Calculated properties

amorphous Ga-Zn-O with Ga:Zn = 5:1, O atom (bonded to 3 Ga; 2.37 Å from the defect) at interstitial H (charge -1; as H on metal; nearest metals Ga at 1.5 Å, Ga at 2.4 Å, Ga at 2.6 Å, Ga at 3.0 Å and Ga at 3.1 Å) / DFT (r2SCAN) (remark: not checked against measurements; a learned potential made the glass; usually not the lowest form at this charge; without the cell's charged background, about 0.2 eV higher per unit of positive charge; with the core hole its sign may differ) / O 1s binding energy shift without final-state effects, relative to the O average in the defect-free film 0.46 eV / initial-state O 1s core-level shift (CLS) from the same atom's binding energy in the pristine structure -0.25 eV
amorphous In-Ga-Zn oxide (In:Ga:Zn = 1:4:1), O atom (bonded to 1 In, 2 Ga and 1 Zn; 3.16 Å from the defect) at an O vacancy holding one H (charge +1; as H on metal; the missing O was bonded to 1 In and 2 Ga; nearest metals Ga at 1.8 Å, Ga at 1.9 Å, In at 2.4 Å, Ga at 3.2 Å and Ga at 3.5 Å) / DFT (r2SCAN) (remark: not checked against measurements; a learned potential made the glass; without the cell's charged background, about 0.2 eV higher per unit of positive charge; with the core hole its sign may differ) / O 1s binding energy shift without final-state effects, relative to the O average in the defect-free film 0.49 eV / initial-state O 1s core-level shift (CLS) from the same atom's binding energy in the pristine structure 0.15 eV
a-In–Ga–Zn–O with cation ratio In:Ga:Zn = 2:1:3, O atom (bonded to 2 In, 1 Ga and 1 Zn; 3.84 Å from the defect) at interstitial H (charge -1; as H on metal; nearest metals Zn at 1.9 Å, In at 1.9 Å, Zn at 2.1 Å, Zn at 2.2 Å and In at 3.4 Å) / DFT (r2SCAN) (remark: not checked against measurements; a learned potential made the glass; usually not the lowest form at this charge; includes a lasting rearrangement of the glass; without the cell's charged background, about 0.2 eV higher per unit of positive charge; with the core hole its sign may differ) / O 1s binding energy shift without final-state effects, relative to the O average in the defect-free film 0.35 eV / initial-state O 1s core-level shift (CLS) from the same atom's binding energy in the pristine structure -0.12 eV
amorphous Ga-Zn-O with Ga:Zn = 2:1, O atom (bonded to 1 Ga and 2 Zn; to 1 Ga and 3 Zn without the defect; 3.77 Å from the defect) at interstitial H (charge -1; as a hydroxyl; nearest metals Ga at 2.5 Å, Ga at 2.7 Å, Ga at 3.1 Å, Ga at 3.3 Å and Ga at 3.3 Å) / DFT (r2SCAN) (remark: not checked against measurements; a learned potential made the glass; metals trap two of the electrons; includes a lasting rearrangement of the glass; without the cell's charged background, about 0.2 eV higher per unit of positive charge; with the core hole its sign may differ) / O 1s binding energy shift without final-state effects, relative to the O average in the defect-free film -0.53 eV / initial-state O 1s core-level shift (CLS) from the same atom's binding energy in the pristine structure -0.38 eV
amorphous In-Zn-O with In:Zn = 1:2, O atom (bonded to 2 In and 2 Zn; 3.10 Å from the defect) at an O vacancy (charge +2; the missing O was bonded to 2 In and 2 Zn; nearest metals Zn at 2.1 Å, Zn at 2.3 Å, In at 2.4 Å, In at 2.4 Å and Zn at 2.8 Å) / DFT (r2SCAN) (remark: not checked against measurements; a learned potential made the glass; includes a lasting rearrangement of the glass; without the cell's charged background, about 0.2 eV higher per unit of positive charge; with the core hole its sign may differ) / O 1s binding energy shift without final-state effects, relative to the O average in the defect-free film -0.14 eV / initial-state O 1s core-level shift (CLS) from the same atom's binding energy in the pristine structure 0.01 eV
a-In–Ga–Zn–O with cation ratio In:Ga:Zn = 1:2:1, O atom (bonded to 2 Ga and 1 Zn; 3.25 Å from the defect) at an O vacancy holding one H (charge +1; as H on metal; the missing O was bonded to 2 Ga and 1 Zn; nearest metals Ga at 1.6 Å, Zn at 2.6 Å, Ga at 2.7 Å, Ga at 2.9 Å and Ga at 3.1 Å) / DFT (r2SCAN) (remark: not checked against measurements; a learned potential made the glass; without the cell's charged background, about 0.2 eV higher per unit of positive charge; with the core hole its sign may differ) / O 1s binding energy shift without final-state effects, relative to the O average in the defect-free film -0.01 eV / initial-state O 1s core-level shift (CLS) from the same atom's binding energy in the pristine structure 0.10 eV
amorphous In-Ga oxide (In:Ga = 1:5), O atom (bonded to 2 In and 1 Ga; 3.45 Å from the defect) at an O vacancy with one H 2.9 Å away (charge -1; as H on metal; the missing O was bonded to 4 Ga; the metals nearest to the vacant site are Ga at 1.4 Å, Ga at 1.5 Å, Ga at 2.4 Å, Ga at 3.5 Å and Ga at 3.8 Å) / DFT (r2SCAN) (remark: not checked against measurements; a learned potential made the glass; metals trap two of the electrons, and in HSE06 such forms are almost never as stable as charge +1; without the cell's charged background, about 0.2 eV higher per unit of positive charge; with the core hole its sign may differ) / O 1s binding energy shift without final-state effects, relative to the O average in the defect-free film -0.03 eV / initial-state O 1s core-level shift (CLS) from the same atom's binding energy in the pristine structure -0.03 eV
amorphous Ga-Zn-O with Ga:Zn = 1:1, O atom (bonded to 1 Ga and 2 Zn; 3.70 Å from the defect) at an O vacancy holding one H (charge +1; as H on metal; the missing O was bonded to 1 Ga and 3 Zn; nearest metals Zn at 2.0 Å, Zn at 2.0 Å, Ga at 2.1 Å, Zn at 2.1 Å and Ga at 3.2 Å) / DFT (r2SCAN) (remark: not checked against measurements; a learned potential made the glass; without the cell's charged background, about 0.2 eV higher per unit of positive charge; with the core hole its sign may differ) / O 1s binding energy shift without final-state effects, relative to the O average in the defect-free film -0.69 eV / initial-state O 1s core-level shift (CLS) from the same atom's binding energy in the pristine structure -0.02 eV